{"formula": "Ga6AlP2As5", "sg": "Cm", "case": "-1% uniaxial strain along [100]", "xc": "HSE06@PBE", "remark": "doubtful: the k-mesh, or the interpolation on it, may be too coarse", "theoretical smallest direct gap [eV]": 1.463}
{"formula": "ordered AlP0.5As0.5", "sg": "P3m1", "xc": "r2SCANh", "theoretical smallest direct gap [eV]": 2.854}
{"formula": "ordered Mg0.75Zn0.25O", "sg": "Cmmm", "xc": "revPBE", "theoretical smallest direct gap [eV]": 3.300}
{"formula": "Sr2ZrPbO6 (strontium zirconium lead oxide)", "sg": "Pmm2", "xc": "vdW-DF-C09", "theoretical smallest direct gap [eV]": 1.322}
{"formula": "Li2Sn2O5 (lithium tin oxide)", "sg": "Ccc2", "xc": "HSE06@PBE", "theoretical smallest direct gap [eV]": 3.585}
{"formula": "GaP (gallium monophosphide)", "xc": "GW (G0W0 from PBE)", "theoretical smallest direct gap [eV]": 2.330, "experiment": "smallest direct gap = 2.77 eV (E0 transition)"}
{"formula": "Bi2Te3 (dibismuth tritelluride)", "case": "ultrathin sheet", "xc": "LAK", "theoretical smallest direct gap [eV]": 1.488}
{"formula": "CGe2O2", "sg": "I-4m2", "case": "-0.8% (001) biaxial strain", "xc": "r²SCAN", "theoretical smallest direct gap [eV]": 1.953}